## Pca2_1 Hf₀.₅Zr₀.₅O₂ (011) slab in vacuum (6 cation layers), [001] polar axis, Hf and Zr on alternating atomic planes, pristine surfaces
HSE06 on r²SCAN+rVV10 geometries results
remark: not checked against measurements; it may have no barrier to the lower form; only metastable; the k-mesh can miss a band edge
E_ea relative to the bulk conduction-band edge (positively polarised face): 1.53 eV
electron affinity of the P− face measured from the bulk E_C: 2.28 eV

## the aqueous reaction HF + Si(NH2)3(SiH3) → SiF(NH2)3 + SiH4, undissociated molecules at 1 mol/L in pure water, no explicit solvent
PBE0-D3(BJ)/SMD//B3LYP-D4 results
remark: checked against only a few measurements; the continuum hydrates HF too weakly
reaction free energy at 25 °C: -150.6 kJ/mol

## reaction of H₂O with GeF(SiH₃)₃ in water to give GeF(OH)(SiH₃)₂ and SiH₄, 1 M in pure H2O, no dissociation, no explicit solvent waters
DLPNO-CCSD(T)/CBS//B3LYP-D4 plus ωB97M-V/SMD solvation results
remark: checked against only a few measurements
reaction free energy at 25 °C: -18.8 kJ/mol

## alpha-Al₂O₃ [R3̄c], Cr_Al, charge 0, spin 3/2, about C3 symmetry, nucleus: Cr with 6 O at 1.94 to 1.99 Å, part of the defect and with the most spin
PBEsol on HSE06 geometries results
∫(ρ↑ − ρ↓) dV over the atom's Voronoi cell: 2.740 electrons

## RuCpEt(CO)2 adsorbed on Ru(0001), with a full layer of H in fcc hollows, non-dissociative adsorption, θ = 0.99 nm⁻²
r²SCAN+rVV10 results
remark: not checked against measurements
E_ads (negative for stable adsorption): -0.72 eV

## SiHI₂* ⟶ SiI₂* + H* at the Si-terminated (011) facet of RhSi (MnP structure type, lattice constants b < a < c)
harmonic transition-state theory on rev-vdW-DF2 results
remark: this method missed its lab check on barriers
log10(k_f/s⁻¹) at 200 °C: 10.2
log10(k_f/s⁻¹) at 300 °C: 10.7
log10(k_f/s⁻¹) at 400 °C: 11.2
common logarithm of the rate constant of the back reaction in s⁻¹ per site, at 300 °C and unit coverages: 8.8

## antipolar Pbca-ZrO₂ with 6.25% of the host cations replaced by gadolinium and 1.56% of the oxygen sites left vacant to compensate, in-plane lattice fixed to the polar phase's (111) plane at +1% biaxial strain, most stable orientation of this phase, one Zr₃₀Gd₂O₆₃ special quasirandom structure
r²SCAN+rVV10 results
remark: not checked against measurements
energy difference from the polar Pca2_1 film, E − E_film(Pca2_1): -7.4 meV per formula unit

## O-covered Al(110) at a coverage of 13.3 O atoms/nm², starting from the clean surface, 0.90 nm² supercell
rev-vdW-DF2//r²SCAN+rVV10 results
remark: a rebuilt layer, which a real surface needn't reach; r2SCAN+rVV10 missed its lab check on level shifts
E_vac − E_F: 4.51 eV
shift in work function (ΔΦ) caused by the surface modification: 0.25 eV

## CuAl2 [I4/mcm], antisite disorder, long-range order parameter 0.89, where 1 is ordered and 0 random
DFT-PBEsol results
minimum Cu–Cu nearest-neighbor distance: 2.37 Å
minimum Cu–Al nearest-neighbor distance: 2.36 Å
minimum Al–Al nearest-neighbor distance: 2.63 Å

## F adlayer on the Mo(111) surface, supercell area of 1.2 nm²
rev-vdW-DF2 results
remark: the surface itself rearranges; at best metastable in rev-vdW-DF2; may be far too high, as forms that rebuild the surface were set aside
average formation energy per adsorbate with respect to F₂ gas, 21.6 adsorbates/nm²: -3.32 eV

## layer of adsorbed N(CH₃)₂ on Si-terminated C49 TiSi₂(021) (lattice parameters a < c < b), supercell area of 1.36 nm²
optB88-vdW//rev-vdW-DF2 results
remark: not checked against measurements; the surface itself rearranges; may be far too high, as forms that rebuild the surface were set aside
E_f/adsorbate (mean) at 6.6 per nm², gas references CH₄, NH₃ and H₂: 1.81 eV
E_f/adsorbate (mean) at 7.4 per nm², gas references CH₄, NH₃ and H₂: 2.16 eV

## anatase TiO2, (001) film strained 50% of the way to the lattice of SrVO3, space group I41/amd
r²SCAN+rVV10 results
remark: not checked against measurements
average Ti bond length: 1.949 Å
shortest nearest-neighbour bond length at Ti sites: 1.937 Å
effective number of neighbours coordinating titanium: 6
largest Ti displacement magnitude u_max from ideal positions: 0.00 Å
largest O displacement magnitude u_max from ideal positions: 0.01 Å

## bare W(110), MoCl5 adsorbed on a full inhibitor layer of thiophene (bound by thiophene → C4H4S*; 2.7 per nm²), 1.48 nm² cell
r²SCAN+rVV10 results
remark: not checked against measurements; the adsorbed precursor is ionized, so this holds only at about one per cell
adsorption energy for molecular (undissociated) adsorption, negative if favourable: -1.93 eV

## hydroxylated monoclinic ZrO₂ (1̄11) facet with 4.5 μ-OH groups per nm², surface Zr atom (bonded to 6 O, and to S of the adsorbate; 1.2 Å below the adsorbate-free surface's top heavy atom) beside reacted HexSH (split into C6H13S (on Zr) and H (on O)), adsorbate coverage of 0.75 per nm²
r²SCAN ΔSCF on r²SCAN+rVV10 geometries results
remark: its lab check passed, but had no case like this; its calibration, in a metal, may not carry over; other products may be lower; less sure for a transition metal in a compound
Zr 3d5/2 XPS peak position on a binding-energy scale zeroed at the adsorbate-free surface's vacuum level and calibrated with one measured line: 186.04 eV

## dissociative attachment (e + As(NH₂) → NH₂⁻ + As, gas phase)
B2GP-PLYP-D3(BJ)//ωB97X-D3(BJ) results
remark: not checked against measurements; a ground state's spin is unsure
thermodynamic energy threshold E_thr at 0 K: 1.93 eV

## gas-phase DEA reaction SiFCl₂ + e⁻ → SiFCl + Cl⁻
CCSD(T)//ωB97X-D3(BJ) results
remark: not checked against measurements
thermodynamic energy threshold E_thr at 0 K: -0.83 eV

## a-SiO₂ with an OH site density of 4.1 sites/nm², reaction [C6H4N3]* + Ru(tmm)(CO)3 → [C6H4N3]Ru(tmm)(CO)2* + CO (Ru(tmm)(CO)3 = tricarbonyl(trimethylenemethane)ruthenium) at a full inhibitor layer of benzotriazole (bound by benzotriazole + OH* → C6H4N3* + H2O; 2.1 per nm²), 1.45 nm² slab cell, gas phase at 10 Pa
transition-state theory on HSE06-D3(BJ)//r²SCAN+rVV10 results
remark: not checked against measurements; from a constrained structure, not a true saddle; one patch of a glass that a learned potential made; the slab has a lower form; the true top may be higher; with estimated vibrations
Arrhenius activation energy at 250 °C, relative to the adsorbed state: 1.17 eV
lg(k/s⁻¹) for the reaction starting from the adsorbed state, 250 °C: 0.6
base-10 logarithm of the reactive sticking coefficient, 250 °C: -9.9

## Ge(100)-(2×1):H,OH (one of each per dimer, OH at the same end of every dimer in a row), band of the symmetric N-C stretch of CH3 bonded to N (mixed with the rock of CH3 bonded to N; 3 modes per cell) at the reacting site after the step O-H* + Hf(NMe2)4 → O-Hf(NMe2)3* + HNMe2, 1.3 nm² surface cell
r²SCAN+rVV10 results
remark: the product may have lower forms
harmonic vibrational frequency of the band's lowest mode: 948 cm-1
ν̃_harm of the band's highest-wavenumber component: 983 cm-1

## amorphous InGaZnO₄ with a low mass density of 5.53 g cm⁻³, O atom (bonded to 2 In, 1 Ga and 1 Zn at 1.84 to 2.25 Å), pristine, quenched model 2
r²SCAN with semicore states results
remark: such values missed their lab check; a learned potential made the glass
electric quadrupole coupling constant C_Q of the O-17 nucleus: -1.90 MHz

## gaseous Ge(NH2)3⁺, singlet, cation of: triamidogermanium
ωB97X-D3(BJ) results
distance between the central Ge atom and a coordinating N atom: 1.742 Å
θ(N–Ge–N): 120 deg

## gaseous AlMe3(PH3)
PBE0-D3(BJ) results
Al-L bond length (L bound through C): 1.976 Å
Al-L bond length (L bound through P): 2.581 Å
IAO atomic charge at the Al centre: 0.96 e
QTAIM charge on the central Al: 2.31 e

## an intermediate of the gas-phase addition VOCl3 + BH3 → VH(BH2O)Cl3, singlet, with both the old and the new bonds
ωB97X-D3(BJ) results
ΔS(298 K, 1 bar) relative to separated reactants: -148.2 J/(mol K)
d(V–B) of the additional bond between the reactants: 2.33 Å
bond order (Mayer) of the additional V···B bonding interaction between the reactants: 0.28
sum of Hirshfeld charges on the atoms of the first reactant: 0.12 e

## the reaction Ti(CH3)Cl3* + H* → Ti(CH3)Cl2* + HCl* on Al-terminated γ-TiAl(110)
rev-vdW-DF2 results
Ti–Cl distance in the transition state, breaking bond: 4.17 Å
length of the forming Cl-H bond in the transition state: 1.51 Å
ν_imag of the transition state (magnitude, slab frozen): 460 cm-1
net Bader charge of the adsorbate at the transition state: -1.53 e
ΔZPE‡ (forward): -0.13 eV

## MoAl4 [Cm], r2SCAN structure, axes c < a < b
r²SCAN + spin-orbit coupling + Boltzmann transport with a constant relaxation time results
remark: the same calculation in r2SCAN missed its lab check on Hall coefficients for a constant mean free path; the mean Hall coefficient's sign depends on the scattering that is assumed; so anisotropic that a polycrystal's value can lie far from the mean
direction-averaged ordinary low-field Hall coefficient R_H at 295 K (negative for electrons): -3.10 ×10⁻¹⁰ m³/C

## the reaction HF* → F* + H* on Ir(111)
rev-vdW-DF2 results
remark: not checked against measurements
reaction energy for separately adsorbed reactants and products: -0.08 eV

## 8-formula-unit anatase TiO₂ cell containing 2 substitutional Y_Ti and 2 interstitial H_i, lowest-energy configuration found, zero stress, space group P1, axes of the ideal anatase cell with a ≤ b
DFT (LDA) results
remark: the same calculation in r2SCAN+rVV10 missed its lab check; the anatase cell is partly reconstructed
wavenumber of the soft transverse optical phonon polarised along a: 116 cm-1
soft-mode frequency along the b axis: 37 cm-1
frequency of the c-polarised soft phonon: 224 cm-1
proportion of the ionic dielectric response along a arising from the soft phonon: 0.17
b-axis soft-mode contribution normalized to the b-axis ionic dielectric constant: 0.22
soft-mode dielectric strength normalised to the sum over all polar phonons (E ∥ c): 0.12

## rutile TiO2 with 1 Ge for Ti in 8 formula units, (110) film clamped to the lattice of MoO2, space group Cm, the ideal rutile cell's axes a ≤ b
DFT-PBEsol results
remark: not checked against measurements; for one orientation of the dopants; the cell is polar, so this may be a frozen ferroelectric's response; undoped rutile TiO2 comes out much too soft; includes local shifts around the defects
ionic dipole moment per unit volume from formal charges: 1.3 μC/cm2

## CH₃CHNHCH₃_ad → CH₃CNHCH₃_ad + H_ad on δ-Ni₂Si (100) (Ni-terminated, axes b < a < c)
optB88-vdW//rev-vdW-DF2 results
remark: the same calculation in rev-vdW-DF2 missed its lab check
activation energy from the adsorbed reactant: 0.90 eV

## layered hexagonal polymorph of AlN (kept unbuckled) with scandium on 33.3% of all metal sites (those of one basal plane filled before the adjacent plane is started), Al₃₂Sc₁₆N₄₈ cell at its equilibrium lattice parameters
DFT (LDA) results
remark: not checked against measurements
total energy difference with respect to the wurtzite phase: 25.0 meV per formula unit

## oxygen vacancy in amorphous In–Zn–O (In:Zn = 1:3), site-averaged
DD-PBE0 + transition-state theory with r²SCAN prefactors results
remark: a learned potential made the glass; not checked against measurements; only 14 of 28 sites gave a value; in r2SCAN it would probably ionise first at most sites; a larger cell would probably lower r2SCAN's barrier at most sites
log10 rate constant (s⁻¹) at 100 °C for the lowest-barrier vacancy migration step, q = 0: -6.5
log10 rate constant (s⁻¹) at 250 °C for the lowest-barrier vacancy migration step, q = 0: -0.7
log10 rate constant (s⁻¹) at 400 °C for the lowest-barrier vacancy migration step, q = 0: 2.4

## Cu [Fm-3m], Os on Cu's site at the coherent twin boundary on (111)
RPBE on r²SCAN geometries results
remark: not checked against measurements
segregation energy at the site closest to the fault plane (negative = bound): 0.037 eV
E_seg at the most stable site near the fault, negative for binding: -0.010 eV

## Ta2AlC [P63/mmc], Cu migration by the vacancy mechanism, on Al's site, paired with a vacancy of Al
PBEsol on r²SCAN geometries results
remark: not checked against measurements; activation energies built on it missed their lab check
migration barrier within the (001) plane: 0.69 eV
energy of the highest solute–vacancy exchange transition state above the lowest-energy solute–vacancy pair: 0.59 eV